Simulation summary

When the decomposition of surface-bound CH2C(O)O to surface-bound CHC(O)O and hydrogen adatom on Ir(211) is calculated with rev-vdW-DF2 (remark: not checked against measurements), the reaction energy relative to isolated adsorbed species, without coadsorbate interactions is -0.14 eV. We ran r2SCAN+rVV10 on the reaction O-[C4H12NSi]* + HfCl4 → O-HfCl3* + [C4H12NSi]Cl at a full inhibitor layer of bis(dimethylamino)dimethylsilane (bound by SiMe2(NMe2)2 + H* → SiC4H12N* + C2H7N; 1.7 per nm²) on amorphous HfO2 with 6.7 OH per nm² (1.19 nm² cell) (remark: an unconfirmed saddle; one patch of a glass that a learned potential made) and found that its TS bond length of the reacting Si–Cl pair is 2.39 Å, its TS bond length of the reacting Hf–O pair is 1.98 Å, its TS bond length of the reacting Si–O pair is 2.21 Å and its TS bond length of the reacting Hf–Cl pair is 2.52 Å. When a Nb atom (bonded to 5 O, and to O of the surface) of intact adsorbed Nb(OEt)5 on α-cristobalite SiO2(101) with 4.9 Q³ silanols/nm² (θ = 0.61 nm⁻²) is calculated with r2SCAN on r2SCAN+rVV10 geometries, the net Bader charge of the niobium atom in the ground state is 2.82 e, the Bader charge on core-ionised Nb, counting the hole's positive charge is 2.65 e and the Bader electrons gained by the adsorbate upon core-hole creation (overestimates the charge transfer) is 0.10. We ran r2SCAN with semicore states on an O atom (bonded to 3 In at 2.02 to 2.05 Å) in amorphous In2O3 (defect-free, quenched sample 2) (remark: such values missed their lab check; a learned potential made the glass) and found that its electric quadrupole coupling constant C_Q of the O-17 nucleus is 5.49 MHz. We ran rev-vdW-DF2 on the surface reaction H2O(ads) + F(ads) → HF(ads) + OH(ads) on Ru(0001) (remark: this method missed its lab check; a lower minimum lies just before the saddle) and found that its barrier height from the separately adsorbed reactants is 0.28 eV. We ran r2SCAN on an O atom (neighbours Ga at 1.82 Å (which has 4 O), Zn at 1.90 Å (4 O), In at 2.15 Å (5 O); 2.56 Å from the defect) at interstitial H (charge 0; as H on metal; nearest metals Zn at 1.8 Å, In at 2.7 Å, In at 3.0 Å, Zn at 3.4 Å and Zn at 3.5 Å) in a-InGaZnO4 (low density, 5.24 g/cc) (remark: a learned potential made the glass; this form is never the stable one in HSE06) and found that its ¹⁷O Fermi contact term is -37.5 MHz, its smallest-magnitude principal value of the ¹⁷O hyperfine tensor is -21.2 MHz, its intermediate-magnitude principal component of the oxygen-17 hyperfine interaction is -21.6 MHz and its principal value of A(¹⁷O) with the largest magnitude is -69.8 MHz. When interstitial Ag in B-Ta2O5 (C2/c) is calculated with r2SCAN with HSE06 band edges + a hydrogenic model with r2SCAN's band mass (remark: a lower state may be missing; less sure for a partly filled d or f shell; the host's gap is unsure), the transition level ε(+/0) measured from the VBM is 4.71 eV and the transition level ε(+/0) measured down from the CBM is 0.03 eV. We ran r2SCAN+rVV10 with HSE06 band edges on Y on Ge's site in cristobalite-like GeSe2 (I-42d) (remark: a further charge may be stable; this method missed its lab check) and found that its most positive stable charge is 1 e and its lowest thermodynamically stable charge state is -1 e. We ran r2SCAN-D4//PBE0-D3(BJ) on the gas-phase reaction Al(CH3)ClI → Al(CH3)Cl + I (remark: not checked against measurements) and found that its molar reaction enthalpy at 298 K is 336.0 kJ mol⁻¹. When the Sn(NH2)⁺ + Cl + 2e⁻ channel in electron ionization of gaseous SnCl(NH2) is calculated with CCSD(T)//ωB97X-D3(BJ) (remark: not checked against measurements), the thermodynamic energy threshold E_thr at 0 K is 10.68 eV. When a germanium interstitial (Ge_i) in Si (charge 0, atom: Si with 6 Si at 2.32 to 2.95 Å and 1 Ge at 2.45 Å, part of the defect) is calculated with PBEsol ΔSCF on r2SCAN geometries (remark: such values missed their lab check; one k-point can split like atoms by about 0.3 eV; the frozen core may make Si's shifts 10 to 20% too large), the Si 2p XPS chemical shift relative to the defect-free host is 0.00 eV. We ran LAK on r2SCAN geometries on an O atom (bonded to 2 In and 2 Ga; to 1 In and 2 Ga without the defect; 2.62 Å from the defect) at interstitial H (charge -1; as a hydroxyl; nearest metals In at 2.4 Å, Ga at 2.5 Å, In at 2.5 Å, In at 2.7 Å and Ga at 3.0 Å) in amorphous indium-gallium oxide (1:1 In:Ga) (remark: such values missed their lab check; a learned potential made the glass; metals trap two of the electrons, and in HSE06 such forms are almost never as stable as charge +1; includes a lasting rearrangement of the glass) and found that its electric quadrupole coupling constant C_Q of the O-17 nucleus is 3.78 MHz. When HI adsorbed on the bare (111) facet of Rh (coverage 1.01 per nm², reacted: split into I (on Rh) and H (on Rh), 1 I-H bond opened) is calculated with vdW-DF2 (remark: the same calculation in r2SCAN+rVV10 missed its lab check; other products may be lower), the reaction energy for chemisorption from the gas, with reaction at the surface (negative = exothermic) is -1.99 eV. We ran PBEsol ΔSCF on r2SCAN+rVV10 geometries on a C atom (in C6H5S; bonded to H and 2 C, and to 2 W of the surface) of reacted PhSH (split into C6H5S (on W) and H (on W)) on adsorbate-free W (110) facet (θ = 0.88 nm⁻²) (remark: not checked against measurements; other products may be lower) and found that its core-level C 1s binding-energy shift (relative to C bonded to H and 2 C in gaseous PhSH, 1.39 and 1.39 Å from its heavy neighbours, after adding the adsorbate-free surface's work function) is -0.49 eV. We ran r2SCAN+rVV10 on trisilylamine adsorbed on Si0.5Ge0.5(100)-(2×1), with one H on each dimer atom (adsorbed without dissociation, 0.82/nm²) (remark: one random arrangement of the alloy) and found that its shortest nonbonded distance from Si of the adsorbed species to H of the substrate surface is 2.84 Å. When GaCl(OH)⁻ formation through loss of neutral OH in DEA to gaseous GaCl(OH)2 is calculated with PBE0-D3(BJ)//ωB97X-D3(BJ) (remark: not checked against measurements), the thermodynamic energy threshold E_thr at 0 K is 1.55 eV. When a Se vacancy with added F near the interface of amorphous HfO2 on monolayer WSe2 (distance to interface 1 = 1.6 Å, in 1L-WSe2) is calculated with r2SCAN+rVV10 (remark: one site in one model; includes a wider rearrangement of the stack; its depth differs with its charge; not checked against measurements), the passivation reaction energy (negative if exothermic) exchanging atoms with F2 molecules (Fermi level at mid-gap of monolayer WSe2) is -4.70 eV and the passivation reaction energy (negative if exothermic) from HF, releasing 1/2 H2 (Fermi level at mid-gap of monolayer WSe2) is -1.89 eV. We ran r2SCAN-D4//ωB97X-D3(BJ) on the gas-phase oxidative addition Pt(CH3)2(cod) + CH3OH → PtH(CH3O)(CH3)2(cod) (cod: 1,5-cyclooctadiene) (remark: the same calculation in ωB97M-V missed its lab check on transition metals' reaction enthalpies; the path may end in a higher isomer of the product) and found that its ΔH of reaction at 298 K is 79.8 kJ mol⁻¹. When aqueous Si–N bond cleavage in SiF3-N(SiH3)2 (Si3N4 cluster model) by H2O with the assistance of H3PO4 (3 added explicit waters, c(etchant) = 1 mol/L, along the associative path) is calculated with PBE0-D3(BJ)/SMD//B3LYP-D4 (remark: this method missed its lab check), the Gibbs free energy of the reactant complex relative to the separated reactants at 25 °C is 25.6 kJ mol⁻¹, the first transition-state free energy referenced to the reactants at infinite separation (silicon–oxygen bond formation, 25 °C) is 40.4 kJ mol⁻¹, the ΔG of the first intermediate (adduct) vs. separated reactants at 25 °C is 16.5 kJ mol⁻¹, the Gibbs free energy change from the separated reactants to the second intermediate, an adduct, at 25 °C is 29.6 kJ mol⁻¹, the Gibbs free energy of TS3 (H transfer) relative to the separated reactants at 25 °C is 34.8 kJ mol⁻¹ and the Int3 adduct free energy vs. free reactants (25 °C) is 10.1 kJ mol⁻¹. We ran r2SCAN on an O atom (bonded to 3 Ga; 3.53 Å from the defect) at an O vacancy holding two H (charge 0; as two H on metals; the missing O was bonded to 3 Ga; nearest metals Ga at 1.8 Å, Ga at 1.8 Å, Ga at 2.5 Å, Ga at 3.1 Å and Ga at 3.5 Å) in Ga2O3 with an amorphous structure (remark: such values missed their lab check; a learned potential made the glass) and found that its electric quadrupole coupling constant C_Q of the O-17 nucleus is 5.98 MHz and its EFG asymmetry parameter η is 0.20. We ran r2SCAN on an In atom (bonded to 4 O; to 5 O without the defect; 2.70 Å from the defect) at an O vacancy (charge 0; the missing O was bonded to 3 In and 1 Zn; nearest metals In at 1.7 Å, In at 2.1 Å, Zn at 2.4 Å, In at 2.7 Å and Zn at 3.1 Å) in amorphous phase of In-Ga-Zn-O with 4:2:3 cation stoichiometry (remark: not checked against measurements; a learned potential made the glass; it may ionize in a larger cell; with the core hole its sign may differ) and found that its ΔEB(In 1s, initial state) with respect to the pristine-film In average is 0.36 eV and its defect-induced initial-state shift in the In 1s binding energy of the same atom is 0.16 eV. We ran r2SCAN on interstitial Au in α-Al2O3 (R-3c) (charge +1) and found that its Bader charge on a single O atom at 1.3 Å from the defect centre is -1.61 e, its Bader charge on a single Al atom at 1.5 Å from the defect centre is 2.48 e, its Bader charge on a single O atom at 1.8 Å from the defect centre is -1.67 e, its Bader charge on a single O atom at 2.1 Å from the defect centre is -1.70 e, its Bader charge on a single Al atom at 2.4 Å from the defect centre is 2.49 e and its Bader charge on a single O atom at 2.4 Å from the defect centre is -1.53 e. We ran r2SCAN+rVV10//rev-vdW-DF2 on adsorbed SiI3CH3 on the Si termination of C49-TiSi2(021) (indexed with a < c < b) (remark: the same calculation in rev-vdW-DF2 missed its lab check) and found that its adsorption energy E_ads (negative = bound) is -0.53 eV and its energy of formation from CH4(g), SiH4(g), HI(g) and H2(g) is -2.56 eV. We ran optB88-vdW//rev-vdW-DF2 on the reaction Mo(N(CH3)2)4* → Mo(N(CH3)2)3* + N(CH3)2* on Mo(110) precovered with 3.4 C2H5 per nm² (simulation cell of 1.75 nm² in the surface plane) (remark: the same calculation in rev-vdW-DF2 missed its lab check on clean surfaces' barriers) and found that its forward barrier Ea,fwd, referenced to the adsorbed reactant is 0.53 eV, its apparent activation energy relative to the gas-phase reactant is -2.10 eV and its coverage-induced shift of the transition-state energy from its clean-surface value, both relative to the gas phase is 1.84 eV. We ran PBEsol + defect scattering theory on cobalt at the aluminum position (Co_Al) in AlNi (Pm-3m, #221) (remark: not checked against measurements; the functionals differ widely) and found that its specific residual resistivity (dilute limit) is 8.62 μΩ cm per at.%. We ran PBE0-D3(BJ)//ωB97X-D3(BJ) on the gas-phase dissociative ionization e⁻ + MoO2(OMe) → MoO2⁺ + OCH3 + 2 e⁻ (remark: not checked against measurements) and found that its thermodynamic energy threshold E_thr at 0 K is 12.97 eV. We ran r2SCAN on an H2O impurity (one molecule, intact or as two OH) in amorphous 1:1:2 In-Ga-Zn oxide (charge 0, as two hydroxyls, with O bonded to Ga at 1.91 Å, In at 2.13 Å, and O bonded to Zn at 1.98 Å, In at 2.21 Å) (remark: a learned potential made the glass) and found that its largest harmonic vibrational wavenumber with only the defect atoms free to move is 3263 1/cm and its ⟨q_Bader⟩ of those O atoms is -1.29 e. When intact adsorbed AlMe3 on (111) face of TiN with a full O adlayer, one-third H-capped, occupying the positions of the missing next N layer (θ = 1.08 nm⁻²) is calculated with r2SCAN on r2SCAN+rVV10 geometries (remark: an idealized termination), the electron work function (EWF) with adsorbate is 4.53 eV. We ran r2SCAN+rVV10 on r2SCAN geometries on Mo_i in a-SiOCN:H (11% H) (charge state q = +3, electron chemical potential at midgap, average over the cells' most stable sites) (remark: not checked against measurements; the glass is a bond-switching model; the glass settled further in some cells) and found that its formation energy in the Mo-rich limit (bulk Mo reference) is 7.74 eV and its solution energy (atomic Mo reference) is 1.76 eV. We ran r2SCAN+rVV10 on a lone palladium (Pd) atom on free-standing pristine monolayer h-BN, lattice stretched 2% in both in-plane directions (remark: not checked against measurements) and found that its through-plane migration barrier across the sheet from the landing site is 6.86 eV. We ran PBEsol on Hf0.25Zr0.75O2:Ca (Pca2₁, 3.12% cation-site substitution, 1.56% of O sites vacant for charge balance) (unstressed, disorder represented by a single Zr24Hf7CaO63 quasirandom cell) (remark: not checked against measurements) and found that its average ion-clamped dielectric constant ε∞ is 5.35. When the gas-phase reaction BCl2(NHEt) → BHCl2 + HN=CHMe is calculated with r2SCAN-D4//PBE0-D3(BJ) (remark: not checked against measurements), the single-step barrier height in enthalpy at 298 K is 230.2 kJ mol⁻¹.